MgCd₃Zn₂S₆ (magnesium cadmium zinc sulfide) (P31m), (101̄0)-oriented surface, 12.0 Å thick film by r2SCAN+D4 -> ionization energy 6.43 eV